Computed values

* Ba2 Br6 K1 Na1 [R3], (0001) in-plane biaxial strain of -0.75%: HSE06 hybrid DFT theoretical Eg 5.8 eV